1. α-cristobalite SiO<sub>2</sub>(101) surface with 4.9 single silanol groups per nm², surface O atom (bonded to H and Si, and to In of the adsorbate; level with the adsorbate-free surface's top heavy atom) beside the adsorbed product of the step O-InMe2* + O3 → O-InMe(OOOMe)* (earlier: InMe3 binds at O-H and loses Me as CH4), areal coverage of 0.61 per square nanometer: r2SCAN on r2SCAN+rVV10 geometries (remark: the product may have lower forms) Bader charge on O in the ground state -1.45 e, Bader atomic charge q(O) in the core-hole final state, hole charge counted -1.02 e